When Bi2InGaO6 (space group P-6m2) (at 4.5 GPa) is calculated with GGA-PBEsol, the calculated smallest direct gap is 1.937 eV.